Simulation summary

At the GGA-PBEsol level, La-doped polar orthorhombic HfO$_{2}$ (Pca2₁) with La on 6.25% of cation sites and charge-compensating vacancies on 1.56% of O sites ((111) epitaxial film, biaxial strain of +1%, alloy modelled by one Hf$_{30}$La$_{2}$O$_{63}$ SQS, spatially uniform switching by oxygen transit through the metal planes, via Pbcm) (remark: not checked against measurements) shows a switching barrier of 156.3 meV per formula unit, an energy of the reversed state relative to the start, with the dopants left in place of 2.3 meV per formula unit and a spontaneous polarization (half the charge switched along c) of 67.9 μC/cm².
According to HSE06 on r2SCAN+rVV10 geometries, wz-AlN:Mg,Hf with 16.7% Mg and 16.7% Hf as percentages of all cation sites ((0001) layer, -1% biaxial strain, one quasi-random Al$_{32}$Mg$_{8}$Hf$_{8}$N$_{48}$ structure, lowest polarization-inversion path found with no constraint on the path, 48 formula units) (remark: not checked against measurements) has a switching barrier of 66.5 meV per formula unit.